DFT results

r²SCAN gives β-Ge3N4 (T/K = 300) a frequency below which heat is carried (50%) of 123 cm-1 and a frequency below which heat is carried (90%) of 279 cm-1. r2SCAN+U predicts that Al2V2O7 (C2/c) (T/K = 600) has a lattice thermal conductivity (a) of 3.2 W/(m K), a lattice thermal conductivity (b) of 3.0 W/(m K) and a lattice thermal conductivity (c) of 2.9 W/(m K). r²SCAN gives BaRhRuO6 (P312) (at 300 K) a lattice thermal conductivity (a) of 6.9 W/(m K), a lattice thermal conductivity (b) of 6.9 W/(m K) and a lattice thermal conductivity (c) of 2.8 W/(m K). r²SCAN predicts that Rb2BaCr2O8 (R-3m) (remark: has imaginary modes) has an electronic permittivity of 3.05, a refractive index of 1.75, a birefringence of 0.070, a reflectance below the gap of 0.074, an electronic polarisability of 20.9 Å³ per formula unit and a highest polar longitudinal frequency of 984 cm-1. r²SCAN gives oldhamite (CaS) a mean linear thermal expansion (1000 K) of 14.3 ppm/K and a mean linear thermal expansion (1300 K) of 14.3 ppm/K. r2SCAN+U+rVV10 gives O3-NiO2 a volume of 9.7 Å³/atom. r²SCAN gives Mg2Co3CrS8 (R-3m) (remark: without LO-TO splitting) a highest zone-center phonon frequency of 411 cm-1. r²SCAN gives full-Heusler Co2FeAl a zero point swelling of 0.57 % of volume, a volume at 300 K of 11.44 Å³/atom, a density at 300 K of 7.28 g/cm³, a static bulk modulus of 198 GPa, a bulk modulus at 0 K of 193 GPa and a bulk modulus at 300 K of 189 GPa. HSE06 + spin-orbit coupling predicts that p-type carriers in RbMnO4 (Pnma) (remark: The holes are so heavy that they may hop rather than move in bands, which the calculation assumes) has a highest power factor over relaxation time (300 K) of 9.2 ×10¹⁰ W/(m K² s), a highest power factor over relaxation time (600 K) of 13 ×10¹⁰ W/(m K² s) and a highest power factor over relaxation time (900 K) of 14 ×10¹⁰ W/(m K² s). r²SCAN gives Y3NbO7 (P-1) an electronic permittivity of 4.43, an ionic permittivity of 33.2, a refractive index of 2.10, a birefringence of 0.074, a reflectance below the gap of 0.127 and an electronic polarisability of 18.6 Å³ per formula unit. r²SCAN gives SnNb(PO4)3 (R3c) (remark: has imaginary modes; without LO-TO splitting) a highest zone-center phonon frequency of 1288 cm-1. r²SCAN gives ZnScRhO4 (Imma) a rms displacement at 298 K (Zn, a) of 0.070 Å, a rms displacement at 298 K (Zn, b) of 0.082 Å, a rms displacement at 298 K (Zn, c) of 0.079 Å, a rms displacement at 298 K (Sc, a) of 0.076 Å, a rms displacement at 298 K (Sc, b) of 0.063 Å and a rms displacement at 298 K (Sc, c) of 0.076 Å. HSE06 + spin-orbit coupling predicts that n-type conduction in Mg2C (Fm-3m) has a highest power factor over relaxation time (300 K) of 6.8 ×10¹⁰ W/(m K² s), a highest power factor over relaxation time (600 K) of 19 ×10¹⁰ W/(m K² s) and a highest power factor over relaxation time (900 K) of 34 ×10¹⁰ W/(m K² s). r2SCAN+rVV10 gives TlErP2Se6 (P2_1) (remark: without LO-TO splitting) a highest zone-center phonon frequency of 506 cm-1. HSE06 + spin-orbit coupling gives n-type conduction in BaAu2GeTe4 (I222) a Seebeck coefficient at 300 K (doping 1e+18 per cm³) of -94 μV/K, a Seebeck coefficient at 300 K (doping 1e+19 per cm³) of -177 μV/K and a Seebeck coefficient at 300 K (doping 1e+20 per cm³) of -42 μV/K. r2SCAN+U predicts that SrVSi2O6 (C2/c) (at 300 K) has a frequency below which heat is carried in 100 nm grains (50%) of 107 cm-1 and a frequency below which heat is carried in 100 nm grains (90%) of 360 cm-1.